{"compound": "second intermediate in the aqueous cleavage of the Si-H bond of Si(SiH3)2(OH)-H (a cluster model of silicon) by water (helped by H3PO4)", "system": "3 further explicit waters, etchant at 1 mol/L, associative path; at this point: adduct", "method": "ωB97M-V/SMD//B3LYP-D4", "Si-H Wiberg bond order (bond to the leaving group)": 0.72, "IAO atomic charge at the Si centre [e]": 0.80, "IAO charge on the leaving H [e]": -0.30}
{"compound": "bare (100)-oriented copper surface", "system": "ordered monolayer of the thiol C6H5F9S (R-SH → RS* + ½ H2, R = 1H,1H,2H,2H-perfluorohexyl), 2.25 molecules/nm², 1 per cell", "method": "optB88-vdW on rev-vdW-DF2 geometries", "remark": "not checked against measurements; without the metal adatoms that real thiolates bind", "reaction energy per molecule relative to the uncoated surface and gas-phase molecules (negative = favorable) [eV]": -2.09}
{"compound": "O-terminated TiN(111) (1 ML of O on the sites of the next N layer, with H on one third of the O atoms)", "system": "surface O atom (bonded to 3 Ti; level with the adsorbate-free surface's top heavy atom) beside intact adsorbed TaCl5, 1.08 nm⁻² coverage", "method": "r2SCAN ΔSCF on r2SCAN+rVV10 geometries", "remark": "its lab check passed, but had no case like this; an idealized termination; a bond of the surface opens", "O 1s binding energy (referenced to the Fermi level, calibrated to one measured line) [eV]": 530.55}
{"compound": "Ga-Zn-O in the amorphous phase (Ga:Zn at. ratio 2:1)", "system": "O atom (bonded to 2 Ga and 1 Zn; 3.20 Å from the defect) at interstitial H (charge -1; as a hydroxyl; nearest metals Zn at 2.3 Å, Ga at 2.5 Å, Ga at 3.1 Å, Zn at 3.4 Å and Ga at 3.4 Å)", "method": "HSE06 on r2SCAN geometries", "remark": "such values missed their lab check; a learned potential made the glass; metals trap two of the electrons", "¹⁷O quadrupole coupling C_Q (eQV_zz/h) [MHz]": 5.35}
{"compound": "diamond-cubic germanium", "space_group": "Fd-3m", "system": "Cr_Ge, at the measured lattice, charge -1, spin 3/2, about C3v symmetry, nucleus: Cr with 4 Ge at 2.45 to 2.46 Å, part of the defect and with the most spin", "method": "HSE06", "remark": "may be spin-contaminated; sensitive to the k-mesh", "atomic spin population (Voronoi partitioning) [electrons]": 3.725, "PAW-sphere s spin population of the atom [electrons]": 0.046, "N_p↑ − N_p↓ in the atom's PAW sphere [electrons]": 0.009, "N_d↑ − N_d↓ in the atom's PAW sphere [electrons]": 3.424}
{"compound": "4H-SiC (P63mc) with V on 6.25% of the Si sites (3.0×10²¹ cm⁻³)", "system": "periodic array of neutral dopants, site beside 4 C (quasi-cubic), at the undoped r2SCAN lattice, no spin-orbit coupling", "method": "HSE06 on r2SCAN geometries", "remark": "not checked against measurements", "theoretical centroid of the second-lowest majority-spin V-d-derived gap state relative to E_VBM [eV]": 1.94, "theoretical bottom of the second-lowest majority-spin V d level in the gap (above the valence band edge) [eV]": 1.91, "theoretical top of the second-lowest majority-spin V d level in the gap (above the valence band edge) [eV]": 1.99, "fractional occupation of the second-lowest majority-channel V d level in the gap [%]": 0.0, "share on V of the second-lowest majority-spin V d level in the gap [%]": 80}
{"compound": "Si4O5N2 on Si(001)", "system": "Si dangling bond (backed by three Si, a model of the Pb1 centre) near the interface, 1.0 Å into the Si from interface 2, total charge 0, reaction: Si-F → bare Si + F in a nearby bond", "method": "r²SCAN", "remark": "one path at one site in one model; the bonds that change differ from those named; may include a change elsewhere in the stack; the end is hardly a minimum; the products have a lower arrangement; not checked against measurements", "reverse activation energy [eV]": 0.03, "energy change of the reaction (products minus reactants) [eV]": 2.38}
{"compound": "two-step Ru(C6H6)(1,3-CHD) → O3 dosing sequence for thermal atomic layer deposition of Ru on the (10-11) face of Ru", "system": "doses: 10 Pa for 2 s then 100 Pa for 10 s, with 5 s purges, chd: 1,3-cyclohexadiene", "method": "a mean-field microkinetic model on rev-vdW-DF2 (worse than guessing on published processes)", "remark": "this model missed its lab check; the model has no sink for the precursor's carbon, so any that stays limits growth; no sign that the precursor is stable; saturation is unsure, as dense layers rebuild the surface; rests on which adsorbates are assumed to crowd each other; the precursor may go on decomposing, so the real window may end far lower; the film may be impure", "upper temperature limit of the ALD window (scanned from 50 to 400 °C) [°C]": 400}
{"compound": "interstitial O near the Si(111)/SiO2 interface", "system": "2.9 Å from interface 1 on the a-SiO2 side, q = 0: 1 O + 1 Si neighbours, q = -2: 2 Si neighbours", "method": "r²SCAN", "remark": "one site in one model; one charge is only metastable; includes a wider rearrangement of the stack; the same calculation in HSE06 missed its lab check", "thermodynamic transition level ε(0/-2) relative to the Si valence band maximum [eV]": -0.34, "thermodynamic transition level ε(-1/-2) relative to the Si valence band maximum [eV]": -0.76}
{"compound": "bare (0001)-oriented cobalt surface", "system": "O atom (bonded to N, and to Co of the surface) of intact adsorbed N2O, 1.19 nm⁻² coverage", "method": "PBEsol ΔSCF on r2SCAN+rVV10 geometries", "remark": "not checked against measurements; at best metastable, as a reacted form is lower", "O 1s binding energy shift relative to O bonded to N in gas-phase N2O (work function of the adsorbate-free surface added) [eV]": -6.36}
{"compound": "rutile TiO2", "space_group": "P42/mnm", "system": "Ru on Ti's site, charge 0, spin 1, about D2h symmetry, nucleus: Ti with 6 O at 1.91 to 1.99 Å, 2.93 Å from the atom with the most spin, mean of 2 alike", "method": "DD-PBE0 on HSE06 geometries", "remark": "not checked against measurements; the sign means little, as η is near 1", "C_Q(⁴⁷Ti) [MHz]": -14.3}
{"compound": "In-Zn-O in the amorphous phase (In:Zn at. ratio 1:5)", "system": "O atom (bonded to 3 Zn; 3.44 Å from the defect) at interstitial H (charge +1; as a hydroxyl; nearest metals Zn at 2.4 Å, Zn at 2.5 Å, Zn at 2.5 Å, Zn at 2.6 Å and In at 2.7 Å)", "method": "LAK on r2SCAN geometries", "remark": "such values missed their lab check; a learned potential made the glass", "¹⁷O quadrupole coupling C_Q (eQV_zz/h) [MHz]": 4.14}
{"compound": "In-Ga-O in the amorphous phase (In:Ga at. ratio 1:5)", "system": "O atom (bonded to 3 Ga; 3.67 Å from the defect) at an O vacancy (charge 0; the missing O was bonded to 2 In and 2 Ga; nearest metals Ga at 1.0 Å, Ga at 2.2 Å, In at 2.2 Å, In at 2.8 Å and Ga at 3.2 Å)", "method": "HSE06 on r2SCAN geometries", "remark": "such values missed their lab check; a learned potential made the glass", "¹⁷O quadrupole coupling C_Q (eQV_zz/h) [MHz]": 4.58}
{"compound": "α-cristobalite SiO2 cut along the (101) plane and hydroxylated to 4.9 Q³ Si–OH groups per nm²", "system": "etch step (*NH)SiF2(CH3) + HCl(g) → *NH2 + SiClF2(CH3)(g) (HCl breaking the last Si-N back bond), A_cell = 1.63 nm²", "method": "rev-vdW-DF2//r2SCAN+rVV10", "remark": "r2SCAN+rVV10 missed its lab check on barriers; a higher saddle may lie on the way; the saddle covers only a later part of the step; the saddle covers only part of the step", "ΔE‡_rev (adsorbed products → TS) [eV]": 0.52}
{"compound": "SiHCl3* dissociation to SiHCl2* + Cl* on the (112) face of Si-terminated tetragonal MoSi2 carrying 1.8 C6H6 per nm²", "system": "slab cell with a surface area of 1.65 nm²", "method": "harmonic transition-state theory on rev-vdW-DF2", "remark": "this method missed its lab check on clean surfaces' barriers; an adsorbed state may be short-lived; a lower path may have been missed; the saddle is mainly another motion than the bond's breaking", "log10 of the site-normalized backward rate constant in s⁻¹ at unit coverages, 300 °C": 0.0}
{"compound": "diamond cubic elemental silicon", "system": "Sb_Si-Si_i, total magnetization (μB): 1 for q = +2, 0 for q = +1", "method": "DD-r2SCAN", "remark": "it has rearranged away from the named sites; the pair isn't bound at some charges; from an extrapolated curve; such barriers missed their lab check, and real ones can be far lower", "height of the crossing point above the initial-state minimum in the configuration coordinate diagram, hole capture at q = +1 [eV]": 0.01}